GaAlIn2P4 [Pc, #7], 2/2 superlattice
functional: PBE
average bond length from Ga to its 4 closest atoms: 2.436 angstrom
average bond length from Al to its 4 closest atoms: 2.425 angstrom